- AlZn2Mo in P4/mmm: PBEsol (remark: without LO-TO splitting) highest zone-center phonon frequency 340 cm⁻¹